Computed values

Formula	Symmetry	Method	Result
Cu2AuSiS4	I-42m	DFT (r2SCAN)	centroid of the occupied S 3p PDOS (EF = 0) -4.11 eV
Zr2NH2	P-3m1	DFT (r2SCAN)	interband ε2 at 0.5 eV 43; interband ε2 at 0.75 eV 36; interband ε2 at 1 eV 26; interband ε2 at 1.25 eV 21; interband ε2 at 1.5 eV 17; interband ε2 at 2 eV 10